When non-crystalline Se53Ge29Si18 is calculated with r2SCAN with HSE06's shift (remark: a learned potential made the glass), the refractive index (1550 nm) is 2.802. We ran r2SCAN with HSE06's shift on amorphous Si40As29Se31 (remark: a learned potential made the glass) and found that its refractive index (1550 nm) is 2.862.